DFT results

compound; system; functional; remark; defect formation energy, q = 0 [eV]
one added water molecule (whole or as two hydroxyls) in amorphous In-Ga-Zn oxide (In:Ga:Zn = 1:1:2); at a site beside a void where it rests at charge 0 as two hydroxyls, with O bonded to Ga at 1.89 Å, Zn at 2.05 Å, and O bonded to Ga at 1.91 Å, In at 2.11 Å, Fermi level at the conduction band minimum, against water vapour; HISS; "a learned potential made the glass; not checked against measurements, and a related check on crystals missed; without dispersion; one site in one model"; -1.36